Compound	Space group	Theory	Volume at 300 K with vibrations by PBEsol [Å³ per atom]
AgZnAl	Ama2	PBEsol, at 300 K with vibrations	15.76
CaSeO2	P1	PBEsol, at 300 K with vibrations	16.48
ScMoB2	Pnma	PBEsol, at 300 K with vibrations	11.85
La4PdTl12	Im-3m	PBEsol, at 300 K with vibrations	27.14